Computed values

Compound  Space group  Method  Remark  Bulk modulus B [GPa]
NiMoTi  Fmmm  EAM (force field)  -  174
ZrHfCS  R3m  DFT (PBEsol)  -  185
Au2Cs3Br  Immm  DFT (PBEsol)  -  11
NaCsGe2F6  Pm  PET-MAD-S 1.6 (machine-learned potential)  -  8
BaMg2H6  P4/mmm  PET-OMAD-S (machine-learned potential)  -  41
CuY2La  P4mm  HSE12s  -  43
Bi2Au2K3Cs  Pm  SevenNet-l3i5 (machine-learned potential)  doubtful: it relaxed to a cell whose proportions differ from the given one's by over 8%  12
CrV3B8  P6/mmm  MACE-MPA-0 (machine-learned potential)  -  307